Task: estimate the r²SCAN+rVV10, from the Fermi surface result for rhombohedral Zr₃Te₃SeS (space group R3̄m, no. 166).
Answer: mean free-carrier plasma frequency ω$_{pl}$ 2.24 eV